DFT results

At the a dielectric-dependent hybrid+SOC level, Sr0.5Pb0.5Ti0.75Ge0.25O3/LaAlO3 on Sr0.5Pb0.5Ti0.75Ge0.25O3(001) shows a hole barrier from the first layer into the second of 0.973 eV, a calculated first layer's gap of 2.69 eV and a calculated second layer's gap of 5.36 eV.